{"formula": "tetragonal Pd₄Ag₄Au(301) surface", "sg": "I4/mmm", "case": "slab: large", "xc": "r2SCAN meta-GGA", "adsorption energy of H by r2SCAN [eV]": -0.54, "adsorption energy of S by r2SCAN [eV]": -1.15, "adsorption energy of H less that of S by r2SCAN [eV]": 0.61}
{"formula": "orthorhombic Ga₂Ti₂Sn₂O₉", "sg": "Pbam", "xc": "r2SCAN meta-GGA", "shear modulus [GPa]": 57, "Young's modulus [GPa]": 145}